Calculated properties

formula  symmetry  system  theory  remark  result
Cu  Fm-3m, No. 225  Ag_Cu-N_i pair, 108-site supercell, 2.20 Å apart, sharing 4 host neighbours, N beside 5 Cu  RPBE on rescaled r²SCAN geometries  not checked against measurements  binding energy Eb (positive values indicate an attractive interaction) -0.361 eV
single Hf atom on Se-deficient freestanding monolayer 1T-PtSe2, with a closest pair of Se atoms removed from the top and bottom surfaces  -  -  HSE06+rVV10 on r²SCAN+rVV10 geometries  the same calculation in r2SCAN+rVV10 missed its lab check; a lower state that displaces an atom of the sheet isn't counted  −ΔE_ads at the most stable site, relative to the free atom 8.52 eV